Ta2NiBe3 in R-3m, (01-12) surface; r2SCAN; γ_surf: 2.83 J/m^2
(113)-oriented orthorhombic Sr4Mn3O10 surface in Cmce; r²SCAN+U; γ_surf: 1.05 J/m^2
(11-21)-oriented trigonal RuSi3B4C3 surface in P3m1; r2SCAN; γ_surf: 2.46 J/m^2
(130)-oriented orthorhombic Sr6CoAl2Ta3O18 surface in Immm, NM calculation; r²SCAN+rVV10; γ_surf: 1.65 J/m^2
(11-20)-oriented hexagonal W5B2C4 surface in P63/mmc; r2SCAN; γ_surf: 3.95 J/m^2
(10-2)-oriented triclinic KMoOCl2F3 surface in P-1; r²SCAN+rVV10; γ_surf: 0.16 J/m^2
(11-21)-oriented trigonal ordered ZnTe0.8Se0.2 surface in P3m1; r²SCAN+rVV10; γ_surf: 0.44 J/m^2
(11-20)-oriented hexagonal YSi2 surface; r2SCAN; γ_surf: 0.64 J/m^2
(310)-oriented monoclinic TlTaO3F2 surface in Cc; r2SCAN; γ_surf: 0.76 J/m^2
Mo2O3 in Pbcn, (211) surface; r²SCAN+U; γ_surf: 1.89 J/m^2
Fe2SnS4 in P-42m, (101) surface; r2SCAN; γ_surf: 0.49 J/m^2
(001)-oriented tetragonal Ti2NbSe surface in P4/nmm; r2SCAN; γ_surf: 0.07 J/m^2
(110)-oriented tetragonal ordered Cd0.25Zn0.75Se surface in I-42m; r²SCAN+rVV10; γ_surf: 0.53 J/m^2
(111)-oriented fluorite-type TmH2 surface; r2SCAN; γ_surf: 0.92 J/m^2
(111)-oriented tetragonal ReCuAl2 surface in P4/mmm; r2SCAN; γ_surf: 1.70 J/m^2
(100)-oriented monoclinic In3AlTi2Se10 surface in Cm; r²SCAN+rVV10; γ_surf: 0.35 J/m^2
(100)-oriented orthorhombic AlSbTe surface in Pnma; r²SCAN+rVV10; γ_surf: 0.56 J/m^2
(10-10)-oriented trigonal CsSbP2S6 surface in P3; r²SCAN+rVV10 (remark: perhaps lowered by a distortion); γ_surf: 0.27 J/m^2
(010)-oriented orthorhombic Cs2RbTa3O6(BO3)2 surface in Amm2; r2SCAN; γ_surf: 0.89 J/m^2
LiGeNbO5 in Pnma, (101) surface; r²SCAN+rVV10; γ_surf: 1.25 J/m^2
(001)-oriented tetragonal Ca6AgIn2 surface in P42/mnm; r2SCAN; γ_surf: 0.66 J/m^2
(01-12)-oriented rhombohedral AgBi3 surface in R-3m; r²SCAN+rVV10 (remark: perhaps lowered by a distortion); γ_surf: 0.60 J/m^2
(031)-oriented orthorhombic CsRb8AuO surface in Cmcm; r2SCAN; γ_surf: 0.09 J/m^2
(111)-oriented orthorhombic Nb2CH2 surface in Fdd2; r2SCAN; γ_surf: 1.94 J/m^2
(11-20)-oriented rhombohedral ScAlO3 surface in R3c; r2SCAN; γ_surf: 1.73 J/m^2
(112)-oriented tetragonal Th3Sn2S3 surface in I4/mmm; r²SCAN+rVV10; γ_surf: 1.00 J/m^2
Mg2Zr2(TeO6)(BO3)2 in C2, (011) surface; r2SCAN; γ_surf: 1.40 J/m^2
LiPd2Be15 in R-3m, (10-11) surface; r2SCAN; γ_surf: 2.10 J/m^2
(21-30)-oriented NiAs-type VTe surface; r2SCAN; γ_surf: 1.11 J/m^2
(0001)-oriented trigonal AgInP4S6 surface in P3; r2SCAN; γ_surf: 0.02 J/m^2
(100)-oriented triclinic ordered Hf0.875Zr0.125O2 surface in P1; r2SCAN; γ_surf: 1.45 J/m^2
(310)-oriented columbite NiNb2O6 surface; r²SCAN+U; γ_surf: 1.12 J/m^2